First-principles data

HSE06 + SOC predicts that holes in ordered Ba0.5Sr0.5Nb2O6 (P4/mmm, No. 123) has a thermoelectric power at 300 K and a carrier density of 1e+18 cm⁻³ of 757 μV K⁻¹, a thermoelectric power at 300 K and a carrier density of 1e+19 cm⁻³ of 559 μV K⁻¹, a thermoelectric power at 300 K and a carrier density of 1e+20 cm⁻³ of 361 μV K⁻¹ and a thermoelectric power at 300 K and a carrier density of 1e+21 cm⁻³ of 167 μV K⁻¹. HSE06 + SOC predicts that holes in AgCuHgSnS4 (I-4, No. 82) has a thermoelectric power at 300 K and a carrier density of 1e+18 cm⁻³ of 586 μV K⁻¹, a thermoelectric power at 300 K and a carrier density of 1e+19 cm⁻³ of 389 μV K⁻¹, a thermoelectric power at 300 K and a carrier density of 1e+20 cm⁻³ of 204 μV K⁻¹ and a thermoelectric power at 300 K and a carrier density of 1e+21 cm⁻³ of 63 μV K⁻¹. HSE06 + SOC gives electron carriers in La6Al2GeS14 (P3, No. 143) a thermoelectric power at 300 K and a carrier density of 1e+18 cm⁻³ of -552 μV K⁻¹, a thermoelectric power at 300 K and a carrier density of 1e+19 cm⁻³ of -356 μV K⁻¹, a thermoelectric power at 300 K and a carrier density of 1e+20 cm⁻³ of -184 μV K⁻¹ and a thermoelectric power at 300 K and a carrier density of 1e+21 cm⁻³ of -61 μV K⁻¹. HSE06 + SOC gives electron carriers in Mg2TeO5 (C2/c, No. 15) a thermoelectric power at 300 K and a carrier density of 1e+18 cm⁻³ of -392 μV K⁻¹, a thermoelectric power at 300 K and a carrier density of 1e+19 cm⁻³ of -202 μV K⁻¹ and a thermoelectric power at 300 K and a carrier density of 1e+20 cm⁻³ of -63 μV K⁻¹. HSE06 + SOC predicts that electron carriers in Ag2InF5 (Cmcm, No. 63) has a thermoelectric power at 300 K and a carrier density of 1e+18 cm⁻³ of -413 μV K⁻¹, a thermoelectric power at 300 K and a carrier density of 1e+19 cm⁻³ of -222 μV K⁻¹ and a thermoelectric power at 300 K and a carrier density of 1e+20 cm⁻³ of -72 μV K⁻¹. HSE06 + SOC predicts that electron carriers in K2NiF4-type potassium tetrafluorozincate has a thermoelectric power at 300 K and a carrier density of 1e+18 cm⁻³ of -410 μV K⁻¹, a thermoelectric power at 300 K and a carrier density of 1e+19 cm⁻³ of -218 μV K⁻¹ and a thermoelectric power at 300 K and a carrier density of 1e+20 cm⁻³ of -71 μV K⁻¹. r2SCAN + SOC gives holes in C20H26O16Zn2 (P-1) (remark: The holes are so heavy that they may hop rather than move in bands, which the calculation assumes) a thermoelectric power at 300 K and a carrier density of 1e+18 cm⁻³ of 703 μV K⁻¹, a thermoelectric power at 300 K and a carrier density of 1e+19 cm⁻³ of 504 μV K⁻¹, a thermoelectric power at 300 K and a carrier density of 1e+20 cm⁻³ of 305 μV K⁻¹ and a thermoelectric power at 300 K and a carrier density of 1e+21 cm⁻³ of 97 μV K⁻¹. HSE06 + SOC predicts that electron carriers in calcium nitride bromide (Ca2NBr) (R-3m, No. 166) has a thermoelectric power at 300 K and a carrier density of 1e+18 cm⁻³ of -531 μV K⁻¹, a thermoelectric power at 300 K and a carrier density of 1e+19 cm⁻³ of -334 μV K⁻¹, a thermoelectric power at 300 K and a carrier density of 1e+20 cm⁻³ of -152 μV K⁻¹ and a thermoelectric power at 300 K and a carrier density of 1e+21 cm⁻³ of -42 μV K⁻¹.